First-principles data

FPbSbZn in P4/nmm by optPBE-vdW => calculated bandgap energy 0.0 eV
Ir<sub>2</sub>PbSn in P-6m2 by vdW-DF-cx => calculated bandgap energy 0.0 eV